Calculated properties

rock-salt MgO with 1 Li for Mg and 1 F for O in 16 formula units, lowest arrangement found, stress-free, space group I4mm, pseudocubic axes a ≤ b ≤ c
functional: DFT (LDA)
remark: the same calculation in PBEsol on the r2SCAN+rVV10 structure missed its lab check
optical permittivity along a: 3.05
optical permittivity along b: 3.05
optical permittivity along c: 3.05

the gas-phase ligand exchange Ga(CH3)2F + Al(CH3)3 → Ga(CH3)3 + Al(CH3)2F
functional: ωB97M-V//ωB97X-D3(BJ)
remark: not checked against measurements
reaction enthalpy at 298 K: -70.4 kJ/mol
Gibbs energy of reaction at 100 °C and 1 bar: -70.3 kJ/mol
Gibbs energy of reaction at 200 °C and 1 bar: -70.3 kJ/mol
Gibbs energy of reaction at 300 °C and 1 bar: -70.2 kJ/mol
Gibbs energy of reaction at 400 °C and 1 bar: -70.1 kJ/mol

bare anatase TiO2(001), etch step CCl4(g) → CCl3 (near the surface, with no covalent bond to it) + Cl (on 1 Ti), with the surface's Ti-O and Ti-O parted, where the CCl3 is held as a cation (CCl4 breaking its C-Cl bond), 1.28 nm² cell
functional: r2SCAN+rVV10
remark: not checked against measurements; the surface is metastable, as it has a lower form
adsorption energy before reaction (negative if bound): -0.61 eV
reaction energy (from the separated reactants to the product): -0.03 eV

the reaction N2O* → N2* + O* on Mo(110) precovered with 2.3 (Cp) per nm², 1.75 nm² cell
functional: RPBE//rev-vdW-DF2
remark: an adsorbed state may be short-lived; it may split as it lands
activation barrier from the adsorbed reactant: 0.04 eV

gaseous W(CO)4(NMe3), name: tetracarbonyl(trimethylamine)tungsten
functional: binary-encounter-Bethe (BEB) theory on G0W0 levels//ωB97X-D3(BJ)
remark: not checked against measurements
total electron-impact ionization cross section at 8 eV: 0.465 Å²
total electron-impact ionization cross section at 10 eV: 1.84 Å²
total electron-impact ionization cross section at 12 eV: 3.09 Å²
total electron-impact ionization cross section at 15 eV: 5.19 Å²
total electron-impact ionization cross section at 20 eV: 11.2 Å²
total electron-impact ionization cross section at 30 eV: 20.4 Å²

silanol-terminated SiO2 (α-cristobalite, (101) face) with 4.9 single ≡Si–OH sites per nm², O atom (in C3H8O2V; bonded to C and V; accepting an H bond from O) of the adsorbed product of the step O-VO(OiPr)2* → O-VHO(OiPr)* + Me2C=O (earlier: VO(OiPr)3 binds at O-H and loses OiPr as iPrOH), θ = 0.61 nm⁻²
functional: PBEsol ΔSCF on r2SCAN+rVV10 geometries
remark: its lab check passed, but had no case like this; the product may have lower forms
core-level O 1s binding energy (from the vacuum level of the adsorbate-free surface, calibrated to one measured line): 537.85 eV
core-level O 1s binding-energy shift (relative to the substrate's own line): -0.09 eV

clean GaN(10-10), ordered monolayer of the sulfonic acid C8H18O3S (R-SO3H → RSO3* + H*, R = octyl, H* on a surface anion), molecular coverage 4.06 nm⁻², 2 per periodic cell
functional: r2SCAN+rVV10 on rev-vdW-DF2 geometries
remark: not checked against measurements
reaction energy per molecule (from the uncoated surface and the gas, negative if favourable): -4.35 eV

pristine NiO(100) surface, reaction Ni* + GaCl3(g) → [1 Ga in Ni's place, with 1 Cl adsorbed]* + NiCl2(g) at a top Ni atom (originally bonded to 5 O), in-plane supercell area: 1.38 nm2
functional: r2SCAN+rVV10
remark: not checked against measurements
reaction energy of the conversion: 0.01 eV